Calculated properties

- In4GeSb2Te (No. 121): the study of doping limits (r2SCAN+rVV10, against HSE06's band edges) EC − EF at the n-type doping limit -0.19 eV, p-type pinning level E_pin − E_VBM 0.27 eV
- ordered CdSe0.5S0.5 (No. 156): the study of doping limits (r2SCAN+rVV10, against HSE06's band edges) EC − EF at the n-type doping limit -0.79 eV, p-type pinning level E_pin − E_VBM -0.23 eV
- Tm2Si2O7 (C2/m): the study of doping limits (r2SCAN, against HSE06's band edges) EC − EF at the n-type doping limit 0.76 eV, p-type pinning level E_pin − E_VBM 1.46 eV
- Sr2H3I (P-3m1): the study of doping limits (r2SCAN+rVV10, against HSE06's band edges) EC − EF at the n-type doping limit 0.26 eV, p-type pinning level E_pin − E_VBM 1.40 eV
- Ca3PdSb2 (Pnma): the study of doping limits (r2SCAN+rVV10, against HSE06's band edges) EC − EF at the n-type doping limit -0.67 eV, p-type pinning level E_pin − E_VBM -0.73 eV, minimum of the electron and hole doping limits -0.73 eV
- YTiSbO6 (No. 149): the study of doping limits (r2SCAN, against HSE06's band edges) EC − EF at the n-type doping limit 1.27 eV, p-type pinning level E_pin − E_VBM 2.79 eV, minimum of the electron and hole doping limits 1.27 eV
- Ag2CdZn3Ga2S8 (P1): the study of doping limits (r2SCAN, against HSE06's band edges) EC − EF at the n-type doping limit 0.73 eV, p-type pinning level E_pin − E_VBM 0.68 eV, minimum of the electron and hole doping limits 0.68 eV
- Cu2SiSe3 (Cc): the study of doping limits (r2SCAN+rVV10, against HSE06's band edges) EC − EF at the n-type doping limit 0.87 eV, p-type pinning level E_pin − E_VBM -0.58 eV
- In5SnSb3Te (No. 1): the study of doping limits (r2SCAN+rVV10, against HSE06's band edges) EC − EF at the n-type doping limit -0.20 eV, p-type pinning level E_pin − E_VBM 0.21 eV
- ordered BeTe0.5Se0.5 (No. 122): the study of doping limits (r2SCAN+rVV10, against HSE06's band edges) EC − EF at the n-type doping limit 0.51 eV, p-type pinning level E_pin − E_VBM -0.69 eV
- Ag4HgGe2S7 (No. 9): the study of doping limits (r2SCAN, against HSE06's band edges) EC − EF at the n-type doping limit 0.52 eV, p-type pinning level E_pin − E_VBM 0.48 eV
- Rb2HgSnTe4 (No. 121): the study of doping limits (r2SCAN, against HSE06's band edges) EC − EF at the n-type doping limit -0.18 eV